Calculated properties

At the r2SCAN+rVV10 with HSE06 band edges level, V_S in 2H-MoS2 in #194 (defect formation energy minimized over growth conditions) shows a defect formation energy at mid-gap of 1.57 eV.
At the r2SCAN+rVV10 with HSE06 band edges level, Al_Zn in defect chalcopyrite ZnAl2Te4 (defect formation energy minimized over growth conditions) shows a defect formation energy at mid-gap of 0.05 eV.
According to r2SCAN+rVV10 with HSE06 band edges, Al on Zn's site in MgZnSe2 in Cm (site 2a at 0.75 0 0.25, in the growth that favours it most) has a defect formation energy at mid-gap of -0.37 eV.
At the r2SCAN+rVV10 with HSE06 band edges level, Cr on In's site in Ag2InAlSe4 in I-4 (in the growth that favours it most) shows a defect formation energy at mid-gap of 1.31 eV.
According to r2SCAN+rVV10 with HSE06 band edges, Mg on Nd's site in KNdS2 in R-3m (in the growth that favours it most) (remark: further charges may be stable) has a defect formation energy at mid-gap of 0.58 eV.
At the r2SCAN with HSE06 band edges level, Ca on Ge's site in CaGe4O9 in C2 (site 4c at 0.22 0.29 0.32, in the growth that favours it most) (remark: further charges may be stable) shows a defect formation energy at mid-gap of 4.32 eV.
At the r2SCAN+rVV10 with HSE06 band edges level, C on P's site in K3Na2SnP3 in Cmce (site 8f at 0 0.2 0.41, in the growth that favours it most) shows a defect formation energy at mid-gap of 3.03 eV.
At the r2SCAN with HSE06 band edges level, Cl_F in Cs2HfF6 in #164 (defect formation energy minimized over growth conditions) (remark: further charges may be stable) shows a defect formation energy at mid-gap of 0.55 eV.
According to r2SCAN with HSE06 band edges, Li_i in Rh2O3(II)-type Al2O3 (defect formation energy minimized over growth conditions) (remark: further charges may be stable) has a defect formation energy at mid-gap of 4.60 eV.
According to r2SCAN with HSE06 band edges, V_S in orthorhombic Cu2ZnSiS4 (Wyckoff position 4b at (0.24, 0.83, 0.87), most favourable chemical potential limit for the defect) (remark: further charges may be stable) has a defect formation energy at mid-gap of 2.34 eV.
According to r2SCAN with HSE06 band edges, S_P in BaCuSi2P3 in #11 (defect at 4f (0.38, 0.55, 0.25), synthesis conditions under which it forms most readily) (remark: further charges may be stable) has a defect formation energy at mid-gap of 1.48 eV.
At the r2SCAN with HSE06 band edges level, V_La in SrLa2S2F4 in #139 (defect formation energy minimized over growth conditions) shows a defect formation energy at mid-gap of 2.34 eV.
According to r2SCAN with HSE06 band edges, Li_Zn in AgZnAsO4 in #82 (chemical potentials set by the host's decomposition products) (remark: further charges may be stable) has a defect formation energy at mid-gap of 0.90 eV.
At the r2SCAN with HSE06 band edges level, Sm on Y's site in Y2ScInS6 in R3 (site 3a at 0 0 0.5, in the growth that favours it most) shows a defect formation energy at mid-gap of 0.22 eV.
According to r2SCAN with HSE06 band edges, V_Ta in hexagonal perovskite Ba5Ta4O15 (Wyckoff position 2d (1/3, 2/3, 0.9), most favorable growth conditions for the defect) (remark: further charges may be stable) has a defect formation energy at mid-gap of 1.07 eV.
According to r2SCAN with HSE06 band edges, Co on Cu's site in Cu2Al2TeSe3 in C2 (in the growth that favours it most) (remark: further charges may be stable) has a defect formation energy at mid-gap of 0.61 eV.